Formula  Symmetry  Functional  Result
orthorhombic TlRbP2Se6  Imm2  r2SCAN+rVV10  lowest optical vibration 19 cm⁻¹; highest vibration at Γ, with the longitudinal shift 513 cm⁻¹; frequency of Tl in step with its own copies 36 cm⁻¹
ZrOF2·6H2O  P2/m  r2SCAN+rVV10  lowest optical vibration 43 cm⁻¹; highest vibration at Γ, with the longitudinal shift 3500 cm⁻¹
rhombohedral InBiTe3  R3m  r2SCAN+rVV10  lowest optical vibration 34 cm⁻¹; highest vibration at Γ, with the longitudinal shift 159 cm⁻¹
tetragonal actinium oxybromide  P4/nmm  r2SCAN+rVV10  lowest optical vibration 91 cm⁻¹; highest vibration at Γ, with the longitudinal shift 505 cm⁻¹; total width of the hyperbolic ranges 244 cm⁻¹; lowest polar vibration 91 cm⁻¹
monoclinic tantalum oxydichloride  C2/m  r2SCAN+D4  lowest optical vibration 64 cm⁻¹; highest vibration at Γ, with the longitudinal shift 864 cm⁻¹; total width of the hyperbolic ranges 589 cm⁻¹; lowest polar vibration 93 cm⁻¹
tetragonal KF3  I4/mcm  r2SCAN+rVV10  lowest optical vibration 64 cm⁻¹; highest vibration at Γ, with the longitudinal shift 613 cm⁻¹; total width of the hyperbolic ranges 184 cm⁻¹
tetragonal NaBBr4  I41/a  r2SCAN+rVV10  lowest optical vibration 27 cm⁻¹; highest vibration at Γ, with the longitudinal shift 608 cm⁻¹; frequency of Na in step with its own copies 129 cm⁻¹
orthorhombic BiCs2Br5  Pnma  r2SCAN+rVV10  lowest optical vibration -10 cm⁻¹; top vibration frequency 167 cm⁻¹
Na3YCl6  R-3  r2SCAN+rVV10  lowest optical vibration 80 cm⁻¹; highest vibration at Γ, with the longitudinal shift 313 cm⁻¹; frequency of Na in step with its own copies 162 cm⁻¹
orthorhombic bismuth selenide chloride  Pnma  r2SCAN+rVV10  lowest optical vibration 14 cm⁻¹; highest vibration at Γ, with the longitudinal shift 231 cm⁻¹
orthorhombic BaCs4I6  Immm  r2SCAN+rVV10  lowest optical vibration 30 cm⁻¹; top vibration frequency 103 cm⁻¹
trigonal HfCsIO6  P312  r2SCAN+rVV10  lowest optical vibration 59 cm⁻¹; highest vibration at Γ, with the longitudinal shift 720 cm⁻¹
MgTlSb  P4/nmm  r2SCAN+rVV10  lowest optical vibration 39 cm⁻¹; highest vibration at Γ, with the longitudinal shift 246 cm⁻¹
trigonal Pb2RaCl6  P-3m1  r2SCAN+rVV10  lowest optical vibration 24 cm⁻¹; top vibration frequency 205 cm⁻¹
cubic SnPdS  P213  r2SCAN+rVV10  lowest optical vibration 86 cm⁻¹; highest vibration at Γ, with the longitudinal shift 300 cm⁻¹
monoclinic strontium sulphate  P21/c  r2SCAN+rVV10  lowest optical vibration 79 cm⁻¹; highest vibration at Γ, with the longitudinal shift 1247 cm⁻¹; total width of the hyperbolic ranges 313 cm⁻¹; lowest polar vibration 112 cm⁻¹